{"formula": "orthorhombic Cr2Nb2WN5", "sg": "Imm2", "xc": "HSE06", "calculated VBM–CBM gap [eV]": 0.00}
{"formula": "tetragonal Ga4Ta2Sc", "sg": "I4/mmm", "case": "+1.5% biaxial strain in the (001) plane, other dimensions held", "xc": "HSE06", "calculated VBM–CBM gap [eV]": 0.00}
{"formula": "rhombohedral PbMo3Nb3Ge", "sg": "R3", "case": "+1% uniaxial strain along [0001]", "xc": "PBEsol", "calculated VBM–CBM gap [eV]": 0.00}
{"formula": "trigonal Ga2Sb2NP3", "sg": "P3m1", "xc": "r²SCAN", "calculated VBM–CBM gap [eV]": 0.00}